DFT results

Crystal & Space group & Case & Functional & Remark & Result \\
\hline
BaSrNCl & R3m & neutral $\mathrm{V_{Ba}}$, 28-atom host supercell & HSE06 & - & calculated widest gap near the Fermi level 1.384 eV; calculated gap between filled and empty levels 0.793 eV; net spin moment of the cell 2 μB; largest spin moment on one atom 0.625 μB \\
CoPd$_{2}$Ni$_{4}$ & R3m & - & EAM (force field) & - & lowest optical phonon at the zone centre (negative if imaginary) 48.18 cm⁻¹ \\
Al$_{6}$As$_{5}$Sb & C222 & neutral $\mathrm{V_{Al}}$ (next to 3 As and 1 Sb), 24-atom supercell, referenced to the pure elements & r²SCAN & - & formation energy 3.84 eV \\
Hg$_{3}$ZrSe$_{2}$Cl$_{6}$ & P2$_{1}$/c & $\mathrm{Ga_{Hg}}$ (site 1 of 2), doped with 8.33% gallium & rVV10 & - & net spin moment of the cell 1 μB; largest spin moment on one atom 0.218 μB \\
Pt$_{7}$Ag & Fm$\bar{3}$m & neutral $\mathrm{V_{Pt}}$ (next to 12 Pt), 32-atom host supercell & r²SCAN & - & mean outward shift of the defect site's first shell of neighbours -0.063 Å; largest shift of a host atom 0.063 Å \\
TaAsO$_{5}$ & - & (100) film, film thickness ~10 Å, plane indexed on the ordered lattice, Se replacing the outermost O atoms & LDA & - & electron affinity 4.97 eV \\
V$_{3}$Mo$_{5}$N$_{8}$ & P2/m & neutral $\mathrm{Vac_{N}}$ (site 3 of 4), 32-atom supercell, referenced to the pure elements & optB88-vdW & doubtful: it includes the strain energy of another functional's geometry & formation energy 2.89 eV \\
(11$\bar{2}$0)-oriented ordered BaPd$_{3}$Ga$_{0.5}$Al$_{0.5}$ surface & R$\bar{3}$ & film thickness 13.3 Å & PBEsol & - & surface energy 1.15 J/m² \\